At the r2SCAN level, a neutral As vacancy (next to 3 Al and 1 In) in InGaAlAs3 (P3m1) (24-atom cell) (remark: doubtful) shows a calculated maximum bandgap in the neighbourhood of the Fermi energy of 0.300 eV.
At the r2SCAN level, a neutral phosphorus vacancy in Al3PAs2 (P3m1, No. 156) (24-atom host supercell) (remark: doubtful: the moment doesn't fit the electron count, so bands are partly filled on this k-mesh) shows a total spin magnetic moment of the cell of 0.778 μ_B and a maximum local spin moment of 0.053 μ_B.
According to PBEsol, a (0 0 1)-oriented surface of AuCd-type MoPt (14.7 Å thick) has a workfunction of 5.2 eV.
At the r2SCAN level, a neutral nickel vacancy in Ni3RuSi8 (Pm-3m, No. 221) (24-atom host supercell) shows an electronic density of states near the Fermi level (within about 0.4 eV) of 0.221 states/eV per atom.
According to r2SCAN, ordered Mg0.2Zn0.8S (Imm2, No. 44) has a calculated density of 3.674 g/cm3, a mean nearest-neighbor separation of 2.345 Å, an a of 3.845 Å, a b of 19.27 Å, a c-axis length of 5.444 Å and a mean interatomic distance between sulfur and its 4 nearest neighbouring atoms of 2.358 Å.
According to PBE+D4, a sheet of Bi2Te2Se (R-3m) (1 layer) has a conduction-band effective mass of 0.10 m_e.
At the r2SCAN level, a (11-20)-oriented surface of CuZn (R-3m, No. 166) (6.6 Å thick) shows a workfunction of 4.3 eV.
At the LDA level, a (0 0 1)-oriented surface of ZnBi (Pbca, No. 61) (12.3 Å thick) shows an electronic density of states near the Fermi level (within about 0.2 eV) of 0.209 states/eV per atom.
According to PBE, a substitutional tin impurity at the aluminum site (site 1 of 2) in ordered In0.5Al0.5BP2 (Amm2, No. 38) (substituted fraction x = 1/4) (remark: doubtful: it includes the strain energy of another functional's geometry) has a substitutional energy of 2.2 eV.
According to r2SCAN, a substitutional bismuth impurity at the tungsten site in ordered W0.5Mo0.5Te2 (P2_1/m, No. 11) (substituted fraction x = 1/4) has an electronic density of states near the Fermi level (within about 0.4 eV) of 0.394 states/eV per atom.
At the PET-OMAD-S (machine-learned potential) level, neutral antisite aluminum on the gallium sublattice in GaAlNAs (R3m, No. 160) (28-atom supercell, referenced to the pure elements) shows an E_f of -0.6 eV.
At the PBE level, a substitutional mercury impurity at the gallium site (next to 3 As and 1 P) in ordered Ga0.6Al0.4P0.6As0.4 (Cm, No. 8) (Hg doping level: 16.7%) shows an a of 13.22 Å, a b of 3.930 Å, a c-axis length of 9.819 Å, a ⟨d⟩ from the doped site to its 4 NNs of 2.611 Å and a ΔV/V (per-atom volumes) of 1.916 %.